DFT results

Task: estimate the DFT (r2SCAN) result for trigonal Sn2LaBaGe2 (space group No. 164).
Answer: density of states within about 0.2 eV of the Fermi level 0.454 states/eV per atom, Drude plasma energy (mean over directions) 3.508 eV, Drude plasma energy (in the basal plane) 4.107 eV, Drude plasma energy (along c) 1.785 eV, resistivity times mean free path, ρλ (mean over directions) 25.33 10⁻¹⁶ Ω m² and resistivity times mean free path, ρλ (in the basal plane) 19.15 10⁻¹⁶ Ω m²